CsIO$_{3}$ (space group R3m, no. 160)
functional: B3LYP
E$_{f}$: -0.88 eV/atom
experimental value: CsIO3 (phase not stated): formation enthalpy = -526.3 kJ/mol, or -1.091 eV/atom (298 K)